Computed values

Formula, Symmetry, Method, ΔE relative to P4/mmm [meV per atom], Hole effective mass (harmonic mean over directions) [m_e]
HfSnPb2O6, "P4mm, no. 99", PBEsol, -23.57, 0.667